DFT results

[SevenNet-l3i5 (machine-learned potential)] rhombohedral Mg₃Sc₂O₆ in R3m, #160: shear modulus (Hill average) = 56.05 GPa, Young's modulus (Hill average) = 147.6 GPa, elastic constant C11 = 227.6 GPa, elastic constant C12 = 129.5 GPa, elastic constant C13 = 75.67 GPa, elastic constant C33 = 201.7 GPa
[SevenNet-l3i5 (machine-learned potential)] Fe8Co4SnGe3 in P-43m: shear modulus (Hill average) = 29.45 GPa, Young's modulus (Hill average) = 82.12 GPa, elastic constant C11 = 133.1 GPa, elastic constant C12 = 127.8 GPa, elastic constant C44 = 85.84 GPa, Poisson's ratio (Hill average) = 0.394
[MACE-MPA-0 (machine-learned potential)] monoclinic Ag₂CdGeO₃Se in Cm, #8: shear modulus (Hill average) = 12.43 GPa, Young's modulus (Hill average) = 34.83 GPa, Poisson's ratio (Hill average) = 0.401, longitudinal speed of sound in a polycrystal = 3.474 km/s, transverse speed of sound in a polycrystal = 1.412 km/s, elastic Debye temperature = 183.1 K
[PET-OMat-S (machine-learned potential)] Ta3W2CN4 in P3m1, on the lattice of Ta3Zr2CN4: shear modulus (Hill average) = 159.9 GPa, Young's modulus (Hill average) = 397.9 GPa, elastic constant C11 = 480.1 GPa, elastic constant C12 = 129.4 GPa, elastic constant C13 = 136.4 GPa, elastic constant C33 = 579.1 GPa
[GFN1-xTB (tight binding)] HfPd8 in I4/mmm: shear modulus (Hill average) = 34.68 GPa, Young's modulus (Hill average) = 95.55 GPa, elastic constant C11 = 197.9 GPa, elastic constant C12 = 85.95 GPa, elastic constant C13 = 111.0 GPa, elastic constant C33 = 160.4 GPa
[MACE-MPA-0 (machine-learned potential)] orthorhombic Lu₅TiZn₆ in Immm, #71, constrained to the Y₅TiZn₆ lattice: shear modulus (Hill average) = 26.55 GPa, Young's modulus (Hill average) = 67.56 GPa, Poisson's ratio (Hill average) = 0.272, longitudinal speed of sound in a polycrystal = 3.173 km/s, transverse speed of sound in a polycrystal = 1.775 km/s, elastic Debye temperature = 211.2 K
[r2SCAN+D3(BJ)] tetragonal CH₄N₂Se in P4/nmm, #129: shear modulus (Hill average) = 9.18 GPa, Young's modulus (Hill average) = 24.19 GPa, elastic constant C11 = 29.25 GPa, elastic constant C12 = 11.21 GPa, elastic constant C13 = 18.59 GPa
[MACE-MPA-0 (machine-learned potential)] tetragonal Nb₅IrGa₂ in I4/mmm, #139: shear modulus (Hill average) = 37.44 GPa, Young's modulus (Hill average) = 104.5 GPa, elastic constant C11 = 271.1 GPa, elastic constant C12 = 115.5 GPa, elastic constant C13 = 152.7 GPa, elastic constant C33 = 164.1 GPa